{"compound": "orthorhombic SrAlGaS4", "space_group": "I222, No. 23", "method": "SCAN", "mixing energy relative to SrAl2S4 and SrGa2S4 in the I422 structure [meV/atom]": 1.610}